| compound | space group | system | functional | remark | lowest principal value of the saddle's elastic dipole less the ground state's orientation average (positive if it expands the crystal) [eV] | middle principal value of the saddle's elastic dipole less the ground state's orientation average (positive if it expands the crystal) [eV] | highest principal value of the saddle's elastic dipole less the ground state's orientation average (positive if it expands the crystal) [eV] |
|---|---|---|---|---|---|---|---|
| rhombohedral LaAlO3 | R-3c | Mn migration by the interstitial mechanism, path: the lowest for long-range travel, charge +2 | hybrid DFT (HSE06) | rough, as the host's stress is far from linear; a rival form or path lies close; the supercell may bias an open shell's anisotropy; not checked against measurements | -10.8 | -5.6 | 24.9 |
| tetragonal germanium dioxide | - | interstitial Sn diffusion, path: the lowest for long-range travel along one line, charge +4 | hybrid DFT (HSE06) | not checked against measurements | -13.1 | -5.1 | 15.1 |